Computed values

Q: What does DFT (PBEsol) give for the W_3 cluster on α-cristobalite SiO₂(101) with 4.9 Si-CH₃ groups per nm² (lowest-energy structure found, unreacted with the surface) (remark: the same calculation in r2SCAN+rVV10 missed its lab check; rests on an intact structure that is metastable against reacting with the surface)?
A: The −E_form per atom of the adsorbed cluster, relative to isolated adatoms (positive = stable) is 3.80 eV, the E_detach (one atom to an isolated adatom) is 5.81 eV, the ΔE per atom relative to bulk metal is 5.12 eV and the average binding energy per atom of the supported cluster, free-atom reference (positive = bound) is 4.03 eV.

Task: estimate the hybrid DFT (HSE06) result for F on O's site next to Li on Zn's site in InGaZnO4 (space group P2/m) (with its cations ordered, in its lowest form at each charge) (remark: the supercell may bias an open shell's anisotropy; not checked against measurements).
Answer: E_f(strained) − E_f(unstrained) for q = +1 at EF = E_VBM, hydrostatic ΔV/V0 = -1.5% 25 meV, E_f(strained) − E_f(unstrained) for q = +1 at EF = E_VBM, hydrostatic ΔV/V0 = +1.5% -37 meV, strain-induced shift in formation energy under +2% in-plane biaxial strain on (001), q = +1, EF = E_VBM -30 meV, formation energy relative to the unstrained crystal at -1% strain under [100] uniaxial stress, charge +1, Fermi energy at the valence band edge 9 meV and formation energy relative to the unstrained crystal at +1% strain under [100] uniaxial stress, charge +1, Fermi energy at the valence band edge -11 meV

Task: estimate the DFT (r2SCAN) result for a Zn atom (bonded to 5 O; 3.85 Å from the defect) at an O vacancy holding one H (charge +1; as H on metal; the missing O was bonded to 1 In and 3 Zn; nearest metals Zn at 1.9 Å, In at 1.9 Å, Zn at 2.1 Å, Zn at 2.6 Å and Zn at 3.3 Å) in a-InZnO (In:Zn = 1:1) (remark: such values missed their lab check; a learned potential made the glass).
Answer: electric quadrupole interaction constant C_Q(⁶⁷Zn) -18.2 MHz and quadrupolar asymmetry 0.87

Q: What does r2SCAN+rVV10 give for a surface Zn atom (bonded to 3 O, and to N of the adsorbate; 1.1 Å below the adsorbate-free surface's top heavy atom) beside the adsorbed product of the step O-H* + Zr(NMe2)4 → O-Zr(NMe2)3* + HNMe2 on hydroxylated wurtzite ZnO(0001) surface with 5.6 OH per nm² in bridge sites (0.92 nm⁻² coverage) (remark: the slab has an unscreened polarization field; the product may have lower forms)?
A: The min. Zn-O bond distance is 1.98 Å, the Zn-O bond length (max) is 2.03 Å and the surface–adsorbate Zn–N bond length is 2.02 Å.